Calculated properties

Compound; Symmetry; Case; Functional; Remark; Result
monoclinic In8As5Sb3; No. 6; -1.5% biaxial strain in the (100) plane; PET-OMat-S (machine-learned potential); -; "energy relative to the unstrained structure 3.922 meV/atom; ⟨σ_∥⟩ (tension positive) -1.294 GPa"
BaSrTi2O6; P4/mmm; +0.75% biaxial strain in the (001) plane; LDA; -; m_e* 0.54 m_0
monoclinic Ta3NbCr2N6; No. 6; no spin; vdW-DF-C09; -; density of states within about 0.4 eV of the Fermi energy 0.592 states/eV per atom
tetragonal erbium orthovanadate; No. 119; -; PBE; doubtful; density of states within about 0.2 eV of the Fermi energy 0.942 states/eV per atom
trigonal Si2GeSn; No. 156; +0.8% biaxial strain in the (11-20) plane; GFN1-xTB (tight binding); -; "energy relative to the unstrained structure 1.020 meV/atom; ⟨σ_∥⟩ (tension positive) 0.813 GPa"
hcp rhodium metal; -; at 3 GPa; GFN1-xTB (tight binding); -; lowest optical-branch frequency at the BZ center (negative for an imaginary mode) 95.70 cm-1
WTiO4; Cmmm; +3% biaxial strain in the (010) plane; PBEsol; -; "longest O bond length in the first coordination shell 2.030 Å; strain along the (010) plane normal -1.305 %"
MgZnO2; P3m1; -2% biaxial strain in the (0001) plane; LDA; -; cell volume per atom 11.4 Å³ per atom
hcp magnesium metal; No. 194; +3% biaxial strain in the (10-10) plane; MEAM (force field); -; lowest optical-branch frequency at the BZ center (negative for an imaginary mode) 123.0 cm-1
orthorhombic Sn3SiGe2; No. 44; -; r²SCAN; -; cell volume per atom 28.3 Å³ per atom
hexagonal diamond silicon; No. 194; -0.5% biaxial strain in the (10-10) plane; PBEsol; -; "energy relative to the unstrained structure 0.682 meV/atom; ⟨σ_∥⟩ (tension positive) -1.081 GPa"
hexagonal gadolinia; -; -1% uniaxial strain along [11-20]; PBE; -; magnetic moment per atom 2.80 μB per atom
rhombohedral HfZr2V2N5; No. 166; +4.5% biaxial strain in the (11-20) plane; PBEsol; -; cell volume per atom 11.0 Å³ per atom
monoclinic WSiC2; No. 6; +1.5% uniaxial strain along [010], other dimensions held; r²SCAN; -; "density of states within about 0.4 eV of the Fermi energy 0.320 states/eV per atom; energy relative to the unstrained structure 3.112 meV/atom; uniaxial stress (tension positive) 5.925 GPa"
monoclinic copper cobalt tin selenide; No. 5; +3% biaxial strain in the (001) plane, other dimensions held; PBE; -; "maximum atom-resolved spin moment 2.107 μB; energy relative to the unstrained structure 16.13 meV/atom; ⟨σ_∥⟩ (tension positive) 3.552 GPa"
tetragonal PdPt2Si3; No. 99; -; TPSS; doubtful: it includes the strain energy of another functional's geometry; formation energy from the elements -0.57 eV per atom
trigonal GaAl2N3; No. 156; -1% biaxial strain in the (11-20) plane; PBEsol; -; "energy relative to the unstrained structure 3.040 meV/atom; ⟨σ_∥⟩ (tension positive) -4.453 GPa"
monoclinic RhCo3; No. 11; -4.5% biaxial strain in the (100) plane; LDA; -; "unit-cell edge length a 6.157 Å; b 2.414 Å; lattice constant c 5.634 Å; ρ 11.11 g cm⁻³; nearest-neighbor distance averaged over all atoms 2.361 Å; shortest Rh–X distance (X in the first shell) 2.375 Å"
rhombohedral ZrSn3S8; No. 166; +1.5% biaxial strain in the (0001) plane; PET-OMat-S+D3(BJ) (machine-learned potential); -; cell volume per atom 23.5 Å³ per atom
monoclinic NbVW2; No. 12; -; PBE; -; K_0 237 GPa
Fe2CoNi; Cmmm; -; EAM (force field); -; K_0 141 GPa
tin(IV) selenide; -; 2D slab, +1.5% biaxial strain in its plane; HSE06; -; calculated direct gap E_g,dir 1.885 eV
hexagonal diplatinum silicide; No. 189; +2.4% biaxial strain in the (0001) plane; PBE; -; "density of states within about 0.2 eV of the Fermi energy 0.200 states/eV per atom; energy relative to the unstrained structure 8.031 meV/atom; ⟨σ_∥⟩ (tension positive) 3.756 GPa"
HfZr2TiS8; Amm2; -; vdW-DF; doubtful: it relaxed to a cell whose proportions differ from the given one's by over 8%; calculated direct gap E_g,dir 1.090 eV
cubic CoGaAl; No. 216; -; PBEsol; -; cell volume per atom 14.7 Å³ per atom
orthorhombic Ba2ScNbO6; No. 25; -; PBE; doubtful: it includes the strain energy of another functional's geometry; formation energy from the elements -3.05 eV per atom
orthorhombic ZrTi3O8; No. 21; -; PBE; -; longest O bond length in the first coordination shell 2.128 Å
hexagonal TaVC2; No. 186; -; PBEsol; -; formation energy from the elements -0.06 eV per atom
orthorhombic WMo; No. 40; -; optB88-vdW; -; density of states within about 0.2 eV of the Fermi energy 0.505 states/eV per atom
orthorhombic IrPtSi2; No. 31; -; PBEsol; -; cell volume per atom 14.5 Å³ per atom
Ga2AlPAs2; I-4m2; -3.6% biaxial strain in the (100) plane; PBE; -; calculated direct gap E_g,dir 0.921 eV
ZrNiSi2; Pmn21; -0.5% biaxial strain in the (001) plane; MACE-MPA-0 (machine-learned potential); -; cell volume per atom 14.2 Å³ per atom